{"compound": "Ta2Nb3As5", "space_group": "C2/m", "method": "r²SCAN", "formation energy [eV per atom]": -0.32}
{"compound": "nordenskiöldine (CaB₂SnO₆)", "system": "biaxial ε_∥ = -1%, (10-10) plane", "method": "GGA-PBE", "computed band gap [eV]": 3.76}
{"compound": "Al1 Cd1 S7 Y3", "space_group": "P6₃", "system": "under biaxial strain of +1.5% in the (0001) plane, other dimensions fixed", "method": "PBE0@PBE", "computed smallest direct gap [eV]": 4.091}
{"compound": "ReFe3N", "space_group": "Pm-3m", "method": "GGA-PBEsol", "remark": "doubtful", "formation energy [eV per atom]": 0.15}
{"compound": "Mo4 Se5 Te3", "space_group": "P3m1", "system": "biaxial ε_∥ = +1.2%, (0001) plane", "method": "PET-OMat-S+D3(BJ) (machine-learned potential)", "energy relative to the unstrained cell [meV/atom]": 3.805, "mean in-plane stress, positive in tension [GPa]": 2.304}
{"compound": "Ba1 O3 Ta1", "space_group": "Pm-3m", "method": "GGA-PBEsol", "volume [Å³ per atom]": 13.5}
{"compound": "ThCr2Si2-type PrCo₂Si₂", "system": "biaxial ε_∥ = +1.6%, (001) plane", "method": "GGA-PBE", "remark": "doubtful: the cells may be in different spin or electronic states, so their differences needn't come from the stated change", "lattice constant c [Å]": 9.769, "density [g/cm³]": 6.652, "strain normal to the (001) plane [%]": -2.647}
{"compound": "Ga6AsN5", "space_group": "P31m", "system": "-0.8% biaxial strain in the (0001) plane", "method": "GGA-PBE", "hole mass (harmonic mean over directions) [m_e]": 0.317, "energy relative to the unstrained cell [meV/atom]": 1.846, "mean in-plane stress, positive in tension [GPa]": -2.625}